| Formula | Symmetry | Functional | Result |
|---|---|---|---|
| Cd2GeS4 | I-42m | r²SCAN+rVV10 shifted to the HSE06 gap | RI (long-wavelength limit) 2.28; ε_∞ 5.20; n at 589 nm 2.39; Δn (long-wavelength limit) 0.066; birefringence at 589 nm 0.068; reciprocal dispersive power 15 |
| Na3Sc3USe8 | R-3m, No. 166 | r²SCAN+rVV10 shifted to the HSE06 gap | RI (long-wavelength limit) 2.44; ε_∞ 5.94; n at 589 nm 2.71; Δn (long-wavelength limit) 0.256; birefringence at 589 nm 0.563; absorption threshold for vertical transitions at α = 1 μm⁻¹ 2.15 eV |